Calculated properties

- a-InGaZnO<sub>4</sub> (cooling rate 3 K/ps), Zn atom (bonded to 4 O at 1.92 to 2.09 Å), pristine, quenched model 2: DFT (r2SCAN) (remark: such values missed their lab check; a learned potential made the glass) ⁶⁷Zn C_Q 23.0 MHz, quadrupolar asymmetry parameter η<sub>Q</sub> 0.12